Simulation summary

Formula	Symmetry	System	Method	Remark	Work function [eV]
CrRu3(11-20)	P-6m2	8.0 Å slab	vdW-DF-cx	-	4.55
Ta2Mo3S10	-	neutral S-on-Mo antisite (site 3 of 3) in a sheet, 30-atom cell	HSE06	doubtful	5.97